Crystal	Space group	System	Functional	Remark	Result
CoNi3 intermetallic	Imm2	(100) surface plane, 6.1 Å film	HSE06	doubtful: the run may have ended in a false, metastable or unconverged electronic or spin state	near-Fermi-level density of states (DOS, window half-width ≈ 0.2 eV) 0.205 states/eV per atom; spin polarization P close to the Fermi level 26.50 %; largest on-site spin moment 2.310 μB
AlPSSe3	P1	iodine substitutional on sulfur, 1 in 8	PBEsol	-	computed gap between the highest occupied and lowest unoccupied levels 0.120 eV